DFT results

PBE+D3(BJ) predicts that Zn-site Cu (Cu<sub>Zn</sub>) in ZnSnPAs (Pmm2, No. 25) (1 in 8) (remark: doubtful: it includes the strain energy of another functional's geometry) has a substitution energy of 0.9 eV.
PBEsol predicts that Al substituting for In in InSn (Pm-3m) (1 in 16) (remark: doubtful) has a substitution energy of 0.3 eV.
r2SCAN+D3(BJ) gives Se-site P (P<sub>Se</sub>) in WSSe (P-3m1, No. 164) (1 in 8) a substitution energy of 1.2 eV.
r2SCAN predicts that Hf-site La (La<sub>Hf</sub>) (site 1 of 2) in Hf<sub>2</sub>ZrSnO<sub>8</sub> (Pmmm, No. 47) (1 in 4) has a substitution energy of 4.5 eV.
PBE+D3(BJ) predicts that Sn-site Al (Al<sub>Sn</sub>) in SnReS<sub>3</sub>Se (P3m1, No. 156) (1 in 4) has a substitution energy of -1.8 eV.
r2SCAN gives Ta-site Nb (Nb<sub>Ta</sub>) (site 1 of 3) in TiTa<sub>3</sub>C<sub>3</sub> (R3m, No. 160) (1 in 12) a substitution energy of 0.0 eV.
PBEsol gives Sn-site Sb (Sb<sub>Sn</sub>) (site 2 of 2) in PdAuSn<sub>8</sub> (C2, No. 5) (1 in 24) a substitution energy of 0.2 eV.
MACE-MPA-0+D3(BJ) (machine-learned potential) gives Te-site Sb (Sb<sub>Te</sub>) (next to 3 Ga) in ordered In<sub>0.5</sub>Ga<sub>0.5</sub>Se<sub>0.5</sub>Te<sub>0.5</sub> (P3m1, No. 156) (1 in 8) a substitution energy of 1.0 eV.
PBE predicts that Mo-site W (W<sub>Mo</sub>) in NbMoN<sub>2</sub> (P-3m1, No. 164) (1 in 8) (remark: doubtful: it includes the strain energy of another functional's geometry) has a substitution energy of 0.4 eV.
PET-OMat-S (machine-learned potential) predicts that B substituting for Si (site 2 of 2) in SnSi2N4 (P21/m) (1 in 8) has a substitution energy of 2.8 eV.
r2SCAN gives C-site N (N<sub>C</sub>) in Zr<sub>2</sub>CS MAX phase (1 in 8) a substitution energy of -1.2 eV.
PBE gives O substituting for F in CaCuF4 (I4/mcm) (1 in 16) a substitution energy of 3.1 eV.